Computed values

* amorphous indium gallium zinc oxide with an atomic ratio of In:Ga:Zn = 2:3:1, In atom (with a share of the trapped electrons; neighbours O at 2.18, 2.25, 2.25, 2.37 and 2.42 Å; nearest metal Ga at 2.65 Å; 5.7 Å from the defect) at interstitial H (charge -1; as a hydroxyl; nearest metals Ga at 2.3 Å, Ga at 2.4 Å, In at 2.7 Å, In at 2.8 Å and In at 3.0 Å): r²SCAN (remark: such values missed their lab check, which had only other elements; a learned potential made the glass; metals trap two of the electrons, and in HSE06 such forms are almost never as stable as charge +1; includes a lasting rearrangement of the glass) quadrupole coupling constant C_Q of ¹¹⁵In -223 MHz, η (EFG) 0.45
* amorphous In-Zn oxide (In:Zn = 5:1), In atom (bonded to 5 O; 3.12 Å from the defect) at interstitial H (charge -1; as H on metal; nearest metals In at 1.8 Å, In at 2.3 Å, In at 2.5 Å, In at 3.1 Å and In at 3.1 Å): HSE06 on r²SCAN geometries (remark: such values missed their lab check, which had only other elements; a learned potential made the glass; usually not the lowest form at this charge; includes a lasting rearrangement of the glass) quadrupole coupling constant C_Q of ¹¹⁵In 171 MHz
* amorphous In-Zn mixed oxide with a molar In-to-Zn ratio of 2:1, In atom (bonded to 5 O at 2.04 to 2.19 Å), defect-free, quenched sample 3: HSE06 on r²SCAN geometries (remark: such values missed their lab check, which had only other elements; a learned potential made the glass) quadrupole coupling constant C_Q of ¹¹⁵In 342 MHz
* amorphous In-Ga oxide (In:Ga = 2:1), In atom (bonded to 5 O and 1 H; to 6 O without the defect; 2.08 Å from the defect) at an O vacancy holding two H (charge +2; as one H on metal and a hydroxyl; the missing O was bonded to 2 In and 1 Ga; nearest metals Ga at 1.9 Å, In at 2.2 Å, In at 2.2 Å, In at 3.4 Å and In at 3.7 Å): LAK on r²SCAN geometries (remark: such values missed their lab check, which had only other elements; a learned potential made the glass) quadrupole coupling constant C_Q of ¹¹⁵In -201 MHz